Simulation summary

Task: estimate the MACE-MPA-0 (machine-learned potential) result for Zr4Mn (I4/m).
Answer: Hill-averaged shear modulus G_H 23.57 GPa, isotropic Young's modulus in the Voigt–Reuss–Hill (VRH) scheme 65.24 GPa, elastic constant C11 132.2 GPa, elastic constant C12 66.20 GPa, elastic constant C13 71.07 GPa and elastic constant C33 167.3 GPa

Task: estimate the GGA-PBEsol result for monoclinic ordered PbS0.625Se0.375 (Cm, monoclinic).
Answer: Hill-averaged shear modulus G_H 31.64 GPa, isotropic Young's modulus in the Voigt–Reuss–Hill (VRH) scheme 80.14 GPa and Poisson's ratio (Hill) 0.267